Simulation summary

formula & symmetry & case & method & result \\
\hline
WIrB4 & P-6m2 & - & r2SCAN meta-GGA & calculated bandgap 0.00 eV \\
MgCd2Te3 & Cc & - & r2SCAN+rVV10 & ΔH$_{f}$ -0.69 eV per atom \\
monoclinic Na$_{2}$ZrO$_{3}$ & C2/c, #15 & - & HSE06 hybrid DFT & volume per atom 12.5 Å³ per atom \\
cubic CaIrGa$_{3}$ & Pm$\bar{3}$m, #221 & (100) facet & r2SCAN meta-GGA & γ$_{surf}$ 1.20 J m-2 \\